| Formula | System | Method | Remark | Result |
|---|---|---|---|---|
| SiF(CH3)3* fragmentation step giving SiF(CH3)2* + CH3* on an Ru(0001) slab | - | harmonic transition-state theory on RPBE//rev-vdW-DF2 | the reactant is unbound in this method, so this means little | log10(k_f/s⁻¹) at 200 °C -6.0; log10(k_f/s⁻¹) at 300 °C -3.2; log10(k_f/s⁻¹) at 400 °C -1.2 |
| *SiHCl → *SiH + *Cl over Ir(111) | - | harmonic transition-state theory on RPBE//rev-vdW-DF2 | - | log10(k_f/s⁻¹) at 200 °C 10.8; log10(k_f/s⁻¹) at 300 °C 11.2; log10(k_f/s⁻¹) at 400 °C 11.4; log₁₀(k_−1/s⁻¹), reverse step, per site with θ = 1 for each reacting adsorbate, T = 300 °C 10.8 |
| reaction Mo((CH3)3CN)2(N(CH3)2)2* → Mo(CH3C(CH2)(CH3)N)((CH3)3CN)(N(CH3)2)2* + H* on Mo(110) precovered with 24.0 B per nm² | slab cell with a surface area of 1.75 nm² | harmonic transition-state theory on optB88-vdW//rev-vdW-DF2 | the same calculation in rev-vdW-DF2 missed its lab check on clean surfaces' barriers; the search may have missed a lower arrangement of the layer; may be too fast, as any rise to the separated fragments isn't counted | log10(k_f/s⁻¹) at 200 °C -3.6; log10(k_f/s⁻¹) at 300 °C -0.9; log10(k_f/s⁻¹) at 400 °C 1.1; base-10 logarithm of the reactive sticking coefficient at 300 °C 0.0 |
| reaction TiBr4* + AlH3* → AlH3Br* + TiBr3* on the Al-terminated Al3Ti(110) surface | - | harmonic transition-state theory on rev-vdW-DF2 | this method missed its lab check on barriers; the program warned about an electronic state | lg(k_f/s⁻¹) at 200 °C, site-normalised, unit coverages 7.3; lg(k_f/s⁻¹) at 300 °C, site-normalised, unit coverages 8.2; lg(k_f/s⁻¹) at 400 °C, site-normalised, unit coverages 8.8; log₁₀(k_−1/s⁻¹), reverse step, per site with θ = 1 for each reacting adsorbate, T = 300 °C 8.3 |
| cleavage of hydrogen from surface-bound CH3CH2CH2C, with CH3CH2CHC and H both staying adsorbed, on NbSi2(10-12) terminated by silicon | - | harmonic transition-state theory on r2SCAN+rVV10//rev-vdW-DF2 | the same calculation in rev-vdW-DF2 missed its lab check on barriers | log10(k_f/s⁻¹) at 200 °C 4.9; log10(k_f/s⁻¹) at 300 °C 6.2; log10(k_f/s⁻¹) at 400 °C 7.2; log₁₀(k_−1/s⁻¹), reverse step, per site with θ = 1 for each reacting adsorbate, T = 300 °C 5.0 |
| CH3N(C)CH3* + O* -> CH3N(C)CH2* + OH* on W (110) | - | harmonic transition-state theory on optB88-vdW//rev-vdW-DF2 | the same calculation in rev-vdW-DF2 missed its lab check on barriers | lg(k_f/s⁻¹) at 200 °C, site-normalised, unit coverages -2.2; lg(k_f/s⁻¹) at 300 °C, site-normalised, unit coverages 0.3; lg(k_f/s⁻¹) at 400 °C, site-normalised, unit coverages 2.1; log₁₀(k_−1/s⁻¹), reverse step, per site with θ = 1 for each reacting adsorbate, T = 300 °C 8.8 |
| conversion of adsorbed NH2 and adsorbed oxygen into adsorbed NH and adsorbed OH on Al/Ir-terminated IrAl(110) | - | harmonic transition-state theory on rev-vdW-DF2 | this method missed its lab check on barriers | lg(k_f/s⁻¹) at 200 °C, site-normalised, unit coverages 3.7; lg(k_f/s⁻¹) at 300 °C, site-normalised, unit coverages 5.3; lg(k_f/s⁻¹) at 400 °C, site-normalised, unit coverages 6.5; log₁₀(k_−1/s⁻¹), reverse step, per site with θ = 1 for each reacting adsorbate, T = 300 °C 6.3 |
| CH3NC(CH3)O* + O* -> CH3C(O)NCH2* + OH* on Rh (111) | - | harmonic transition-state theory on r2SCAN+rVV10//rev-vdW-DF2 | the same calculation in rev-vdW-DF2 missed its lab check on barriers; the slab's lower magnetic state isn't used | lg(k_f/s⁻¹) at 200 °C, site-normalised, unit coverages -1.0; lg(k_f/s⁻¹) at 300 °C, site-normalised, unit coverages 1.3; lg(k_f/s⁻¹) at 400 °C, site-normalised, unit coverages 3.0; log₁₀(k_−1/s⁻¹), reverse step, per site with θ = 1 for each reacting adsorbate, T = 300 °C 1.6 |